DFT results

Task: estimate the DFT (LDA) result for a parallel bilayer of H-MoTe2 midway between AbA BcB and AbA CaC stacking (planes listed from the bottom, A/B/C for anions, doped via symmetric top and back gates, Fermi-Dirac smearing of 300 K, atomic coordinates frozen) (remark: not checked against measurements).
Answer: relative electronic free energy at an electron concentration of 3×10¹³ cm⁻² (AbA BcB stacking as reference) 26.10 meV per unit cell

Task: estimate the rev-vdW-DF2 result for a bilayer of WSSe (Se-W-S from the bottom) on WSSe (S-W-Se from the bottom) midway between AbA BcB and AbA CaC stacking (planes listed from the bottom, A/B/C for anions, doped via symmetric top and back gates, Fermi-Dirac smearing of 300 K, atomic coordinates frozen) (remark: not checked against measurements).
Answer: relative electronic free energy at an electron concentration of 3×10¹³ cm⁻² (AbA BcB stacking as reference) 14.14 meV per unit cell

Q: What does rev-vdW-DF2 with spin-orbit coupling give for a parallel bilayer of MoSe2 on WSe2 midway between AbA BcB and AbA CaC stacking (sites lettered from the bottom, anions in capitals, strained to a common lattice, doped by two symmetric gates, carriers at 300 K, atoms held fixed) (remark: not checked against measurements)?
A: The relative electronic free energy at an electron concentration of 3×10¹³ cm⁻² (AbA BcB stacking as reference) is 17.27 meV per unit cell.

Q: What does rev-vdW-DF2 with spin-orbit coupling give for a stack of two identically oriented MoSe2 monolayers with an interlayer registry halfway between AbA BcB and AbA CaC (planes listed from the bottom, A/B/C for anions, doped via symmetric top and back gates, Fermi-Dirac smearing of 300 K, atomic coordinates frozen) (remark: not checked against measurements)?
A: The relative electronic free energy at an electron concentration of 3×10¹³ cm⁻² (AbA BcB stacking as reference) is 17.33 meV per unit cell.

Q: What does rev-vdW-DF2 give for a bilayer of MoSSe (S-Mo-Se from the bottom) on MoSSe (Se-Mo-S from the bottom) midway between AbA BcB and AbA CaC stacking (sites lettered from the bottom, anions in capitals, doped by two symmetric gates, carriers at 300 K, atoms held fixed) (remark: not checked against measurements)?
A: The relative electronic free energy at an electron concentration of 3×10¹³ cm⁻² (AbA BcB stacking as reference) is 17.71 meV per unit cell.